Simulation summary

MS0 predicts that Rh4Zn3Sb (I4/mmm, #139) (remark: doubtful: it includes the strain energy of another functional's geometry) has a formation energy of -0.48 eV per atom. LDA predicts that Sn3Ge2 (Cm, #8) has a formation energy of 0.16 eV per atom.